When an O atom (bonded to 2 Ga and 1 Zn; 2.78 Å from the defect) at an O vacancy holding two H (charge +2; as one H on metal and a hydroxyl; the missing O was bonded to 2 Ga and 1 Zn; nearest metals Zn at 1.7 Å, Ga at 1.8 Å, Ga at 3.1 Å, Ga at 3.3 Å and Ga at 3.3 Å) in amorphous Ga-Zn mixed oxide with a molar Ga-to-Zn ratio of 2:1 is calculated with DFT-r2SCAN (remark: such values missed their lab check; a learned potential made the glass; includes a lasting rearrangement of the glass), the quadrupole coupling C_Q of ¹⁷O is 5.85 MHz and the field-gradient asymmetry η is 0.23.
We ran LAK on r2SCAN geometries on an O atom (bonded to 3 Ga; 3.76 Å from the defect) at interstitial H (charge +1; as a hydroxyl; nearest metals Ga at 2.4 Å, Ga at 2.4 Å, Ga at 2.8 Å, Zn at 2.9 Å and Ga at 3.0 Å) in amorphous Ga-Zn oxide (Ga:Zn = 5:1) (remark: such values missed their lab check; a learned potential made the glass) and found that its quadrupole coupling C_Q of ¹⁷O is 4.94 MHz.